Computed values

According to DFT-PBEsol, MoRe2O9 (No. 123) (under biaxial strain of +2% in the (100) plane) has a mean in-plane stress σ∥ (positive = tensile) of 11.81 GPa.
At the DFT-PBEsol level, Ni2Cu5 (No. 12) (biaxially strained by +3.6% in the (001) plane, cell otherwise fixed) shows a mean in-plane stress σ∥ (positive = tensile) of 12.23 GPa.
According to DFT-PBEsol, Cs2AgSbI6 (cesium silver antimony iodide) (No. 123) (under biaxial strain of +2.4% in the (100) plane) has a mean in-plane stress σ∥ (positive = tensile) of 0.766 GPa.
According to Tersoff (force field), R8 germanium (under biaxial strain of -1.5% in the (11-20) plane) (remark: doubtful) has a mean in-plane stress σ∥ (positive = tensile) of -3.882 GPa.
At the DFT-PBEsol level, Nb2O5 (niobium pentoxide) (No. 25) (biaxially strained by +1.6% in the (010) plane, cell otherwise fixed) shows a mean in-plane stress σ∥ (positive = tensile) of 8.131 GPa.
According to DFT-PBE, ZnCdO2 (No. 8) (biaxially strained by +2% in the (010) plane, cell otherwise fixed) has a mean in-plane stress σ∥ (positive = tensile) of 4.445 GPa.
According to DFT-PBE, CuO (cupric oxide) (No. 131) (under biaxial strain of -1.5% in the (001) plane) (remark: doubtful) has a mean in-plane stress σ∥ (positive = tensile) of -3.242 GPa.
At the PBE+D3(BJ) level, In2TeSe (No. 8) (biaxially strained by -3.6% in the (001) plane, cell otherwise fixed) shows a mean in-plane stress σ∥ (positive = tensile) of -3.131 GPa.
According to DFT-PBE, NiCu3 (No. 166) (biaxially strained by +1% in the (0001) plane, cell otherwise fixed) (remark: doubtful) has a mean in-plane stress σ∥ (positive = tensile) of 3.713 GPa.
At the DFT-r2SCAN level, Ge4ScBi3Te10 (No. 6) (under biaxial strain of +1.5% in the (001) plane) shows a mean in-plane stress σ∥ (positive = tensile) of 1.300 GPa.
At the rev-vdW-DF2 level, WMoTe4 (P-6m2) (-3% biaxial strain in the (0001) plane) shows a mean in-plane stress σ∥ (positive = tensile) of -5.129 GPa.
At the DFT-PBEsol level, Cu3TaTe3Se (No. 160) (under biaxial strain of -2.4% in the (10-10) plane) (remark: doubtful) shows a mean in-plane stress σ∥ (positive = tensile) of -1.936 GPa.
According to DFT-PBE, SiO2 (P6222) (-3% biaxial strain in the (10-10) plane) has a mean in-plane stress σ∥ (positive = tensile) of -6.356 GPa.
According to BLYP, GaAl2 (No. 164) (under biaxial strain of +2.4% in the (0001) plane) (remark: doubtful: the k-mesh, or the interpolation on it, may be too coarse) has a mean in-plane stress σ∥ (positive = tensile) of 1.117 GPa.
According to DFT-PBEsol, CoNi2Cu (No. 10) (under biaxial strain of -2.4% in the (010) plane) (remark: doubtful) has a mean in-plane stress σ∥ (positive = tensile) of -10.87 GPa.
At the DFT-PBEsol level, AuAg9In2 (P4/mmm) (-1.2% biaxial strain in the (100) plane) shows a mean in-plane stress σ∥ (positive = tensile) of -1.714 GPa.
At the DFT-PBE level, Sc4InGaN6 (No. 12) (biaxially strained by -4.5% in the (001) plane, cell otherwise fixed) shows a mean in-plane stress σ∥ (positive = tensile) of -26.77 GPa.
According to DFT-PBE, GeSi2 (No. 15) (biaxially strained by -3.6% in the (001) plane, cell otherwise fixed) has a mean in-plane stress σ∥ (positive = tensile) of -8.775 GPa.
At the rSCAN level, rhombohedral rubidium germanium iodide (No. 160) (biaxially strained by +3% in the (10-10) plane, cell otherwise fixed) shows a mean in-plane stress σ∥ (positive = tensile) of 0.385 GPa.
According to rev-vdW-DF2, Mo3VS2Te6 (Pmm2) (-3% biaxial strain in the (010) plane) has a mean in-plane stress σ∥ (positive = tensile) of -4.680 GPa.
At the PBE+D3(BJ) level, Hg3S2Se (C2) (+2% biaxial strain in the (001) plane, other dimensions held) shows a mean in-plane stress σ∥ (positive = tensile) of 0.774 GPa.
At the PBE+D3(BJ) level, Hf5S6Se4 (No. 8) (biaxially strained by -3% in the (001) plane, cell otherwise fixed) shows a mean in-plane stress σ∥ (positive = tensile) of -5.462 GPa.
At the DFT-PBEsol level, FeAl (iron monoaluminide) (No. 221) (under biaxial strain of -1% in the (110) plane) (remark: doubtful) shows a mean in-plane stress σ∥ (positive = tensile) of -4.474 GPa.
At the DFT-r2SCAN level, calcite-type gallium borate (under biaxial strain of +2.4% in the (0001) plane) shows a mean in-plane stress σ∥ (positive = tensile) of 11.96 GPa.